compound, symmetry, method, result
monoclinic CaCoSi2O6, No. 15, r2SCAN+U, "rms displacement at 298 K (Si, a) 0.061 Å; rms displacement at 298 K (Si, b) 0.066 Å; rms displacement at 298 K (Si, c) 0.061 Å; rms displacement at 298 K (O, a) 0.080 Å; rms displacement at 298 K (O, b) 0.084 Å; rms displacement at 298 K (O, c) 0.078 Å"
natalyite (NaVSi2O6), -, r2SCAN+U, "rms displacement at 298 K (Na, a) 0.131 Å; rms displacement at 298 K (Na, b) 0.091 Å; rms displacement at 298 K (Na, c) 0.110 Å; rms displacement at 298 K (V, a) 0.059 Å; rms displacement at 298 K (V, b) 0.062 Å; rms displacement at 298 K (V, c) 0.060 Å"